OFR2 gives Ti2CoNi2Si4 (P3m1) a D(E) averaged from about 0.2 eV below to about 0.2 eV above EF of 0.301 states/eV per atom.